Computed values

VRh3 [#221], +1.6% uniaxial strain parallel to [001]
functional: DFT (PBEsol)
density of states N(E) averaged over approximately EF ± 0.2 eV: 0.615 states/eV per atom
average electron speed at the Fermi level: 4.710 10⁵ m/s
E_strained − E_unstrained: 3.520 meV atom⁻¹
uniaxial stress σ (positive in tension): 5.374 GPa

Gd3AlC [Pm-3m], +1% biaxial strain in the (001) plane
functional: DFT (PBE)
magnetization M: 4.25 Bohr magnetons per atom